formula; system; method; closest C(ads)–Ir(surf) contact [angstrom]; closest I(ads)–Ir(surf) contact [angstrom]; largest C-H bond length inside the adsorbate [angstrom]; r(C–C) within the adsorbate [angstrom]; adsorbate C–I bond length [angstrom]
CH₂CH₂I* on I-precovered Ir(111), 4.8 I nm⁻²; surface cell area 1.03 nm²; rev-vdW-DF2; 2.14; 2.68; 1.10; 1.50; 2.23